First-principles data

r2SCAN ΔSCF with a full core hole gives the dimerized surface with H2P–Si–Si(O)–Br units at an applied strain of +2% a shift in 2p binding energy of the Si atom on the right of 1.29 eV. r2SCAN+rVV10, against HSE06's band edges gives germanium at the arsenic position (Ge_As) in trigonal K3BiAs6Se12 (space group P-3, #147) a trap depth of the deepest defect level, relative to the nearest band edge of 0.83 eV, an E_C − E_D of 1.24 eV and a dopant acceptor ionization energy E_A − E_V of 0.83 eV. PBEsol+U+V (U and V by linear response) predicts that rhombohedral Sc6WO12 (space group R-3, #148) (element: W) has a largest magnetic moment on any atom calculated with PBEsol+U+V of 0.00 μB. r2SCAN+rVV10 gives trigonal HgSnCl6(0001) (space group P312, #149) (a different cut) (remark: may be polar) a specific surface energy of 0.72 J/m².